DFT results

- LiCrS2 (I41/amd): r2SCAN conduction-band effective mass 0.29 m₀
- Ti5N4S (R-3m, rhombohedral): PBEsol resistivity of a square wire of width 8 nm at 300 K 59.2 μΩ·cm